First-principles data

Crystal & Space group & Case & Theory & Remark & Result \\
\hline
ZrTa2C3 & P2/m, no. 10 & neutral missing tantalum atom (VTa) (site 1 of 3), 24 atoms per supercell, pure elements as reference & SevenNet-l3i5 (machine-learned potential) & - & defect formation enthalpy ΔH_f 5.06 eV \\
In2Ga2S3Te & Cm & - & HSE06@PBE & - & theoretical minimum direct band gap 1.341 eV \\
Pt2CuAl6 & P-3m1, no. 164 & neutral copper self-interstitial (Cu_i), periodic cell with 36 atoms & LAK & doubtful & D(E) averaged from about 0.4 eV below to about 0.4 eV above E_F 0.293 states/eV per atom \\
TaSeTe & R3m, no. 160 & - & PBE+D3(BJ) & doubtful & D(E) averaged from about 0.4 eV below to about 0.4 eV above E_F 0.682 states/eV per atom \\